titanium monosilicide (space group Pnma)
functional: RPBE on r²SCAN geometries
energy of formation: -0.7 eV per atom
measured: TiSi (orthorhombic, Pnma): formation enthalpy = -39.2 kcal/mol